Calculations on orthorhombic TaMnNi5Rh (Pmmm) (+1.6% axial strain along [010] at fixed cross-section) with DFT-LDA yield an electronic DOS in a window of about ±0.2 eV centered on the Fermi energy of 0.820 states/eV per atom, a spin polarization P close to the Fermi level of 11.62 % and a maximum local spin moment of 3.237 μB.
Calculations on rhombohedral Fe3NiSi4 (R3) (at 7.5 GPa) with GGA-PBEsol yield an electronic DOS in a window of about ±0.2 eV centered on the Fermi energy of 0.505 states/eV per atom, a spin polarization P close to the Fermi level of -51.38 %, a maximum local spin moment of 0.631 μB, a MCA energy (positive for easy-axis anisotropy) of -0.015 meV atom⁻¹, an E_MCA/V (easy axis positive) of -0.230 MJ/m³ and an orbital moment of the most magnetic element of 0.015 μB.
Calculations on monoclinic PdCu3Au (Cm) with r²SCAN yield an electronic DOS in a window of about ±0.2 eV centered on the Fermi energy of 0.307 states/eV per atom.
With MS0, we obtain for rhombohedral Ge2SiC (R-3m) (at 1.5 GPa) an electronic DOS in a window of about ±0.2 eV centered on the Fermi energy of 0.159 states/eV per atom.
With rMGGAC, we obtain for trigonal MoCrGaC (P-3m1) an electronic DOS in a window of about ±0.2 eV centered on the Fermi energy of 0.713 states/eV per atom.
With GGA-PBEsol, we obtain for Zr5Ru4In (P4/mmm) (remark: doubtful) an electronic DOS in a window of about ±0.2 eV centered on the Fermi energy of 0.348 states/eV per atom.
Calculations on hexagonal WMnGaC (P-6m2) with rev-vdW-DF2 yield an electronic DOS in a window of about ±0.2 eV centered on the Fermi energy of 0.608 states/eV per atom, a spin polarization P close to the Fermi level of -16.17 % and a maximum local spin moment of 1.447 μB.
With HSE, we obtain for monoclinic ScInCS (P2/m) ([001] axis strained uniaxially by +1.5%) an electronic DOS in a window of about ±0.2 eV centered on the Fermi energy of 0.081 states/eV per atom.
With HLE17, we obtain for HfNb2P (Cmcm) (+1.5% biaxial strain in the (001) plane) an electronic DOS in a window of about ±0.2 eV centered on the Fermi energy of 0.479 states/eV per atom.
Calculations on Fe3Co2Al3 (R3m) (at 9 GPa) with BEEF-vdW yield an electronic DOS in a window of about ±0.2 eV centered on the Fermi energy of 0.606 states/eV per atom, a spin polarization P close to the Fermi level of 32.31 % and a maximum local spin moment of 2.382 μB.
Calculations on monoclinic Pd5AuC2 (C2) (fixed NiPd5C2 cell) with HSE yield an electronic DOS in a window of about ±0.2 eV centered on the Fermi energy of 0.241 states/eV per atom.
With r²SCAN, we obtain for YPd5Se (P4/mmm) (on the lattice of YPd5Te) an electronic DOS in a window of about ±0.2 eV centered on the Fermi energy of 0.524 states/eV per atom.
Calculations on WC (P4/nmm) with GGA-PBEsol yield an electronic DOS in a window of about ±0.2 eV centered on the Fermi energy of 0.452 states/eV per atom and an average electron speed at the Fermi level of 7.499 10⁵ m/s.
Calculations on monoclinic FeV2TeS5 (Cm) with vdW-DF yield an electronic DOS in a window of about ±0.2 eV centered on the Fermi energy of 0.590 states/eV per atom, a spin polarization P close to the Fermi level of -65.12 % and a maximum local spin moment of 2.377 μB.
With optB88-vdW, we obtain for orthorhombic AlB4P4Sb (Imm2) an electronic DOS in a window of about ±0.2 eV centered on the Fermi energy of 0.024 states/eV per atom.
Calculations on tetragonal CdNi2Al (P4/mmm) with DFT-LDA yield an electronic DOS in a window of about ±0.2 eV centered on the Fermi energy of 0.511 states/eV per atom and an average electron speed at the Fermi level of 5.557 10⁵ m/s.